Simulation summary

Within DFT-PBEsol, RbEuO2 [R-3m] is found to have a net spin moment of 1.5 μB per atom.

Within DFT (r2SCAN), TiWMoCo [Imm2] is found to have a net spin moment of 0.4 μB per atom.

Within AM05, Ir3Co [I4/mmm] is found to have a net spin moment of 0.3 μB per atom.

Within DFT (r2SCAN), Fe2CuCo2NiCdGa [Pmm2] (3:3 superlattice) is found to have a net spin moment of 1.2 μB per atom.